{"compound": "La4Ni3Sb8 (lanthanum nickel antimonide)", "space_group": "Fmm2", "system": "neutral Ni vacancy defect (site 1 of 2), 30-atom supercell, elemental reference states", "method": "PBEsol", "formation energy [eV]": 0.55}
{"compound": "intermetallic Mg7In2Ga2(100) surface", "space_group": "C2/m", "system": "6.8 Å thick film", "method": "PET-OMat-S (machine-learned potential)", "surface energy [J/m2]": 0.59}
{"compound": "intermetallic CuSn4(100) surface", "space_group": "P4/nbm", "system": "6.3 Å thick film", "method": "HSEsol+SOC", "remark": "doubtful", "work function [eV]": 4.21}
{"compound": "ZrHfAsP(11-20) surface", "space_group": "P-6m2", "system": "5.5 Å thick film", "method": "PBEsol", "surface energy [J/m2]": 1.88}
{"compound": "LaZn3Si", "space_group": "I4mm", "system": "(100) surface, 6.2 Å film", "method": "r2SCAN+SOC", "work function [eV]": 3.57}
{"compound": "intermetallic PdNiAuIn2(11-20) surface", "space_group": "P3m1", "system": "6.6 Å thick film", "method": "HISS", "work function [eV]": 4.50}
{"compound": "intermetallic Ti6Ir7Al16", "space_group": "Fm-3m", "method": "r2SCAN", "formation energy [eV/atom]": -0.84}
{"compound": "intermetallic MoPt3Cu2", "space_group": "P4/mmm", "method": "EAM (force field)", "lowest optical phonon at the zone centre (negative if imaginary) [cm⁻¹]": 55.65}
{"compound": "intermetallic MgZrNi2", "system": "(110) film, thickness ≈ 9 Å, In substituted for the outermost Mg", "method": "vdW-DF-cx", "density of states within about 0.2 eV of the Fermi level [states/eV per atom]": 0.682}
{"compound": "CaLu2Po4", "space_group": "P2/m", "system": "neutral Lu vacancy (site 2 of 2), 28-atom cell, from the pure elements", "method": "HSE06", "remark": "doubtful: it includes the strain energy of another functional's geometry", "formation energy [eV]": 5.24}
{"compound": "intermetallic Rh3NiGa2", "space_group": "P-3m1", "method": "PBEsol+DMFT", "theoretical band gap [eV]": 0.00}
{"compound": "Ga4AlBN4Bi2", "space_group": "Cm", "method": "r2SCAN", "mean distance from Bi to its 4 nearest neighbours [Å]": 2.798}
{"compound": "Pb4S2SeTe", "space_group": "C2/m", "method": "PET-OMat-S (machine-learned potential)", "bulk modulus [GPa]": 47}
{"compound": "intermetallic W5RuPt4(110) surface", "space_group": "P4/mmm", "system": "7.7 Å thick film", "method": "r2SCAN", "work function [eV]": 4.75}
{"compound": "PbMnBr4 (lead manganese bromide)", "space_group": "P2/m", "system": "sheet, number of layers: 2", "method": "r2SCAN+D3(BJ)", "net magnetic moment [μB/atom]": 0.83}
{"compound": "intermetallic Sc4IrCu2In(11-20) surface", "space_group": "R-3m", "system": "11.6 Å thick film", "method": "HSE06", "remark": "doubtful: it includes the strain energy of another functional's geometry", "surface energy [J/m2]": 1.32}
{"compound": "CdPbSTe", "space_group": "Pmm2", "system": "neutral Cd vacancy defect, 32-atom supercell, elemental reference states", "method": "LDA", "remark": "doubtful: it includes the strain energy of another functional's geometry", "formation energy [eV]": 0.39}
{"compound": "Pt2Hf2Se3Te5", "space_group": "P1", "method": "vdW-DF2", "density of states within about 0.4 eV of the Fermi level [states/eV per atom]": 0.216}
{"compound": "Mn3FeCo4", "space_group": "Pmm2", "method": "PBEsol", "remark": "doubtful", "net magnetic moment [μB/atom]": 0.20}
{"compound": "zircon-type yttrium vanadate", "system": "Lu substitutional on vanadium, on 1 of 6 sublattice sites", "method": "PBEsol", "net spin moment of the cell [μB]": 2.001, "largest spin moment on one atom [μB]": 0.391}
{"compound": "SbAsTe3", "space_group": "C2/m", "system": "sheet, number of layers: 2", "method": "optB86b-vdW", "ionization energy [eV]": 4.79}
{"compound": "CuAu I", "system": "Cd substitutional on Au, on 1 of 16 sublattice sites", "method": "r2SCAN+SOC", "density of states within about 0.4 eV of the Fermi level [states/eV per atom]": 0.281}
{"compound": "intermetallic Ta2Ti4SnPb", "space_group": "C2", "method": "HSE06", "theoretical band gap [eV]": 0.00}
{"compound": "Ru3Al2B2", "space_group": "Cmmm", "system": "(100) surface, 7.6 Å film", "method": "r2SCAN", "theoretical band gap [eV]": 0.00}
{"compound": "TlMoOI4", "space_group": "P1", "system": "neutral I-on-Tl antisite, supercell size: 28 atoms", "method": "r2SCAN+rVV10", "remark": "not the ground state", "theoretical gap between filled and empty levels [eV]": 0.000}
{"compound": "CsRbNa2S2", "space_group": "P4mm", "system": "Pb substituting for Na, 1 in 8", "method": "r2SCAN", "lattice constant a [Å]": 4.914, "lattice constant c [Å]": 7.544, "mean distance from the doped site to its 4 nearest neighbours [Å]": 3.023, "change in volume per atom [%]": 4.228}
{"compound": "Pt3NiO8 (platinum nickel oxide)", "space_group": "R-3m", "method": "HSE06", "theoretical band gap [eV]": 1.89}
{"compound": "Ca2Au2Zn", "space_group": "P4/mbm", "system": "(100) surface, 11.0 Å film", "method": "sX-LDA", "work function [eV]": 3.01}
{"compound": "Pt3SnS3Se5", "space_group": "Pm", "system": "neutral Sn-on-Pt antisite (next to 3 S and 3 Se), supercell size: 24 atoms", "method": "rev-vdW-DF2", "theoretical widest gap near the Fermi level [eV]": 0.287, "theoretical gap between filled and empty levels [eV]": 0.287}
{"compound": "Cu3SbS4", "space_group": "Pmn21", "system": "Ge substituting for Cu (site 2 of 2), 1 in 12", "method": "HISS", "density of states within about 0.4 eV of the Fermi level [states/eV per atom]": 0.184}
{"compound": "Mg2PbMnO6", "space_group": "R3", "method": "PET-OMat-S+D3(BJ) (machine-learned potential)", "bulk modulus [GPa]": 149}
{"compound": "Ga4GeSb2Te", "space_group": "I-42m", "system": "Sn substitutional on Sb, on 1 of 10 sublattice sites", "method": "LDA", "remark": "doubtful: it includes the strain energy of another functional's geometry", "substitution energy [eV]": 0.58}